Calculated properties

Task: estimate the r2SCAN meta-GGA result for Hf3Mn8Al (Cm).
Answer: plasma frequency 1.57 eV, rms Fermi velocity 1.44 ×10⁵ m/s, resistivity times mean free path 31.4 ×10⁻¹⁶ Ω m², lowest plasma frequency 1.33 eV, highest plasma frequency 1.92 eV and resistivity times mean free path along best axis 23.1 ×10⁻¹⁶ Ω m²

Q: What does r2SCAN meta-GGA give for AgSn4 (P4/nbm)?
A: The plasma frequency is 6.56 eV, the rms Fermi velocity is 9.51 ×10⁵ m/s, the resistivity times mean free path is 11.8 ×10⁻¹⁶ Ω m², the lowest plasma frequency is 6.50 eV, the highest plasma frequency is 6.58 eV and the resistivity times mean free path along best axis is 11.5 ×10⁻¹⁶ Ω m².

Task: estimate the r2SCAN meta-GGA result for Ga2LaRu2 (I4/mmm).
Answer: plasma frequency 3.64 eV, rms Fermi velocity 3.72 ×10⁵ m/s, resistivity times mean free path 14.8 ×10⁻¹⁶ Ω m², lowest plasma frequency 3.31 eV, highest plasma frequency 4.24 eV and resistivity times mean free path along best axis 11.8 ×10⁻¹⁶ Ω m²

Q: What does r2SCAN meta-GGA give for Zr5VSb2 (I4/mcm)?
A: The plasma frequency is 2.73 eV, the rms Fermi velocity is 2.65 ×10⁵ m/s, the resistivity times mean free path is 20.1 ×10⁻¹⁶ Ω m², the lowest plasma frequency is 1.90 eV, the highest plasma frequency is 3.89 eV and the resistivity times mean free path along best axis is 11.1 ×10⁻¹⁶ Ω m².

Task: estimate the r2SCAN meta-GGA result for BiPd3Sn4Sr2 (P-4m2).
Answer: plasma frequency 3.76 eV, rms Fermi velocity 6.03 ×10⁵ m/s, resistivity times mean free path 23.0 ×10⁻¹⁶ Ω m², lowest plasma frequency 2.49 eV, highest plasma frequency 4.25 eV and resistivity times mean free path along best axis 18.4 ×10⁻¹⁶ Ω m²

Q: What does r2SCAN meta-GGA give for Cr2Ni9Sn (P4/mmm)?
A: The plasma frequency is 2.63 eV, the rms Fermi velocity is 1.75 ×10⁵ m/s, the resistivity times mean free path is 14.9 ×10⁻¹⁶ Ω m², the lowest plasma frequency is 2.08 eV, the highest plasma frequency is 2.87 eV and the resistivity times mean free path along best axis is 12.6 ×10⁻¹⁶ Ω m².

Task: estimate the r2SCAN meta-GGA result for NbCrSi (P-62m).
Answer: plasma frequency 1.96 eV, rms Fermi velocity 2.17 ×10⁵ m/s, resistivity times mean free path 30.9 ×10⁻¹⁶ Ω m², lowest plasma frequency 1.81 eV, highest plasma frequency 2.24 eV and resistivity times mean free path along best axis 24.9 ×10⁻¹⁶ Ω m²

Task: estimate the r2SCAN meta-GGA result for Au4Ba2Ge3Mg (P-4m2).
Answer: plasma frequency 3.95 eV, rms Fermi velocity 5.89 ×10⁵ m/s, resistivity times mean free path 20.1 ×10⁻¹⁶ Ω m², lowest plasma frequency 3.20 eV, highest plasma frequency 4.28 eV and resistivity times mean free path along best axis 17.4 ×10⁻¹⁶ Ω m²

Task: estimate the r2SCAN meta-GGA result for Fe2GeRu (Pmmm).
Answer: plasma frequency 3.90 eV, rms Fermi velocity 4.06 ×10⁵ m/s, resistivity times mean free path 14.6 ×10⁻¹⁶ Ω m², lowest plasma frequency 1.20 eV, highest plasma frequency 4.99 eV and resistivity times mean free path along best axis 10.1 ×10⁻¹⁶ Ω m²

Task: estimate the r2SCAN meta-GGA result for Pt2PdGe (Fmmm).
Answer: plasma frequency 1.98 eV, rms Fermi velocity 4.20 ×10⁵ m/s, resistivity times mean free path 55.2 ×10⁻¹⁶ Ω m², lowest plasma frequency 1.94 eV, highest plasma frequency 2.06 eV and resistivity times mean free path along best axis 49.6 ×10⁻¹⁶ Ω m²

Q: What does r2SCAN meta-GGA give for FeRh9Zn2 (P4/mmm)?
A: The plasma frequency is 4.94 eV, the rms Fermi velocity is 3.56 ×10⁵ m/s, the resistivity times mean free path is 8.29 ×10⁻¹⁶ Ω m², the lowest plasma frequency is 4.51 eV, the highest plasma frequency is 5.14 eV and the resistivity times mean free path along best axis is 7.67 ×10⁻¹⁶ Ω m².

Task: estimate the r2SCAN meta-GGA result for Fe5Zn3 (Pmm2).
Answer: plasma frequency 5.46 eV, rms Fermi velocity 5.89 ×10⁵ m/s, resistivity times mean free path 12.9 ×10⁻¹⁶ Ω m², lowest plasma frequency 5.38 eV, highest plasma frequency 5.52 eV and resistivity times mean free path along best axis 12.3 ×10⁻¹⁶ Ω m²

Task: estimate the r2SCAN meta-GGA result for NPdZr6 (P-1).
Answer: plasma frequency 2.62 eV, rms Fermi velocity 2.42 ×10⁵ m/s, resistivity times mean free path 18.8 ×10⁻¹⁶ Ω m², lowest plasma frequency 2.20 eV, highest plasma frequency 2.98 eV and resistivity times mean free path along best axis 15.4 ×10⁻¹⁶ Ω m²

Q: What does r2SCAN meta-GGA give for Y2Mg3Zn3 (R3m)?
A: The plasma frequency is 4.61 eV, the rms Fermi velocity is 6.95 ×10⁵ m/s, the resistivity times mean free path is 16.5 ×10⁻¹⁶ Ω m², the lowest plasma frequency is 4.51 eV, the highest plasma frequency is 4.66 eV and the resistivity times mean free path along best axis is 16.3 ×10⁻¹⁶ Ω m².

Q: What does r2SCAN meta-GGA give for CaRh2Zr (P4/mmm)?
A: The plasma frequency is 4.15 eV, the rms Fermi velocity is 5.81 ×10⁵ m/s, the resistivity times mean free path is 17.8 ×10⁻¹⁶ Ω m², the lowest plasma frequency is 3.70 eV, the highest plasma frequency is 4.93 eV and the resistivity times mean free path along best axis is 12.3 ×10⁻¹⁶ Ω m².

Task: estimate the r2SCAN meta-GGA result for B2CrRu5Sc2 (P4/mbm).
Answer: plasma frequency 3.44 eV, rms Fermi velocity 3.05 ×10⁵ m/s, resistivity times mean free path 13.7 ×10⁻¹⁶ Ω m², lowest plasma frequency 2.39 eV, highest plasma frequency 4.90 eV and resistivity times mean free path along best axis 7.15 ×10⁻¹⁶ Ω m²